Computed values

Within RPBE, the (001) surface plane of AgIn$_{3}$Sb$_{2}$Te$_{2}$ in P-4m2, No. 115 (remark: relaxed again to a volume 10% larger than its try's) is found to have a CO adsorption energy (RPBE) of 0.02 eV.
Within r2SCAN, the (01-12) surface plane of Ca$_{3}$TeO$_{6}$ in R-3, No. 148 (remark: on (01−12), with the saddle 0.02 eV below the gas) is found to have a r²SCAN barrier height E$_{b}$ for dissociative chemisorption of gaseous H$_{2}$ of 0 eV.
Within r2SCAN, HfCoAl$_{2}$ in Cmcm, No. 63 is found to have an average volume per atom of 15 Å³ per atom.
Within r2SCAN+rVV10, scheelite-type KTcO$_{4}$ is found to have a formation energy of -1.9 eV/atom. Experimentally, it has a formation enthalpy of -1035.1 kJ/mol (298 K).